Computed values

Ir4S3OCl4 (P3m1); HSE06+D3 (remark: doubtful: the cell and its end members may not have kept one structure); energy of mixing from IrSCl and IrOCl in the P3m1 structure 5.663 meV/atom